[transition-state theory on r2SCAN+rVV10 (no better than guessing on published processes)] clean Cu(111) vs. amorphous SiO2 with 4.1 OH/nm², initial uptake of (cyclopentadienyl)tris(dimethylamido)hafnium after the inhibitor acetic acid (100 Pa; a layer with a one-molecule gap in each cell wherever it stays), p_precursor = 10 Pa (remark: this method missed its lab check on sticking probabilities; first steps on ideal surfaces, not a film's selectivity; one patch of a glass that a learned potential made; the slab has a lower form; this approach missed its lab check on selectivity; uptake on Cu(111) is rough; uptake on SiO2 is rough): decadic logarithm of the uptake rate ratio r(Cu(111))/r(SiO2) at 150 °C = -5.1, decadic logarithm of the uptake rate ratio r(Cu(111))/r(SiO2) at 250 °C = -3.7